First-principles data

compound, space group, system, method, remark, "E_terrace − E_step (total energies at the most stable site of each kind, positive if the step is preferred) [eV]", change in step line energy upon Co segregation from the terrace to the step edge [meV/Å], "log₁₀ of the step/terrace Boltzmann population ratio per site at 25 °C (lowest-energy site of each, dilute limit)", "log₁₀ of the step/terrace Boltzmann population ratio per site at 200 °C (lowest-energy site of each, dilute limit)", "log₁₀ of the step/terrace Boltzmann population ratio per site at 400 °C (lowest-energy site of each, dilute limit)"
Cu, Fm-3m, "cobalt impurity atom on the (111) facet, unreconstructed stepped (332) surface with 11.7 Å wide terraces separated by close-packed, {111}-microfaceted B steps, one Co every 7.6 Å along the step direction", GGA-PBEsol, the same calculation in r2SCAN+rVV10 missed its lab check, 0.20, -26, 3.3, 2.1, 1.5